InHfZn in I4mm by DFT-LDA → average volume per atom 18.2 Å³ per atom
tetragonal ZnTaTi₂ in P4/mmm by PET-OMat-S (machine-learned potential) (remark: without LO-TO splitting) → top zone-centre optical mode 236 1/cm